First-principles data

vdW-DF3-opt2 predicts that Al3InAs4 in #42 (remark: doubtful: it includes the strain energy of another functional's geometry) has an energy relative to the Pmm2 order of -3.640 meV/atom.